First-principles data

## ScTaRuIr [F-43m], neutral Sc vacancy, periodic cell with 32 atoms
optB88-vdW results
density of states within about 0.4 eV of the Fermi energy: 0.780 states/eV per atom

## CrPd3Au2 [P2/m], Pt-for-Pd substitution (next to 6 Au, 2 Cr and 4 Pd), 1-in-12 replacement
LDA results
remark: doubtful: it includes the strain energy of another functional's geometry
substitution energy: 0.08 eV

## ScAlGe [C2/m], (100) surface, 16.4 Å film
PBEsol results
surface energy σ: 1.13 J m⁻²

## YScSb2 [Pmmn]
HSE06 results
remark: doubtful: it includes the strain energy of another functional's geometry
ΔEf: -1.26 eV atom⁻¹

## NaCl-type SrS, (001) face, 14.9 Å slab
HSE06 results
ionization potential (IP): 5.14 eV

## Sr5N2Se2 [C2/m]
vdW-DF-cx results
effective mass of electrons: 0.23 m_0

## Ag2CdSiSe2Te2 [C2], Tl-for-Cd substitution, 1-in-4 replacement
r²SCAN+D3(BJ)-ATM results
computed energy gap between occupied and unoccupied states: 0.000 eV

## ZrPdIn5 [P4/mmm]
PET-MAD-S 1.6 (machine-learned potential) results
G_VRH: 20.72 GPa
Young's modulus E in the Hill approximation: 56.56 GPa
elastic stiffness constant C11: 103.8 GPa
elastic stiffness constant C12: 42.06 GPa
elastic stiffness constant C13: 60.88 GPa
elastic stiffness constant C33: 92.11 GPa

## Y3MnAlPS6 [P1], close dopant pair
optB88-vdW results
remark: not the ground state; doubtful: the moment doesn't fit the electron count, so bands are partly filled on this k-mesh
net μ_spin per cell: 7.505 Bohr magnetons
maximum spin magnetic moment on a single atom: 3.565 Bohr magnetons

## Ti4MoNi [P4/mmm]
r2SCAN results
unit-cell edge length a: 3.120 Å
c: 9.457 Å

## Co5CuGa4 [P4/mmm]
PBEsol results
bulk modulus K: 201 GPa

## TiNb3C3 [R3m]
HSEsol results
computed band gap: 0.00 eV

## Y2TiPt3Al4 [P-4m2], neutral Al-on-Pt antisite (8-fold site), periodic cell with 30 atoms
HSE06 results
density of states within about 0.4 eV of the Fermi energy: 0.520 states/eV per atom

## ZrTaW2C4 [P2_1/m], (100) face, 11.9 Å slab
HSE06 results
density of states within about 0.2 eV of the Fermi energy: 0.319 states/eV per atom

## Rh5Pd [P4/mmm], (110) surface, 3.8 Å film
PBEsol results
workfunction: 5.31 eV

## Ti5V3C2N2 [Cm], (010) face, 10.2 Å slab
SOGGA results
magnetic moment: 0.15 μ_B/atom

## ZrAgInSn [Pmmm]
LDA results
density of states within about 0.4 eV of the Fermi energy: 0.411 states/eV per atom

## PtPdAgB [R3m], (11-20) face, 7.7 Å slab
r2SCAN results
computed band gap: 0.00 eV

## Pd2SeS3 [P21], Te substituting for Se, 1 in 4
rVV10 results
density of states within about 0.4 eV of the Fermi energy: 0.224 states/eV per atom

## CdAs2 [I4122], Cr substituting for Cd, 1 in 16
MACE-MPA-0 (machine-learned potential) results
substitution energy: 1.13 eV

## AgIn4 [I4/mmm]
LDA results
remark: doubtful
density of states within about 0.2 eV of the Fermi energy: 0.386 states/eV per atom

## CrRh [Cmmm]
MACE-MPA-0 (machine-learned potential) results
atomic volume: 13.1 Å3/atom

## HfZrGe2O8 [Pm], neutral H in an interstitial position, periodic cell with 24 atoms
HSE06 results
computed largest energy gap near the Fermi level: 3.611 eV
computed energy gap between occupied and unoccupied states: 0.000 eV

## TaO2 [P21/c]
SG4 results
density of states within about 0.4 eV of the Fermi energy: 0.174 states/eV per atom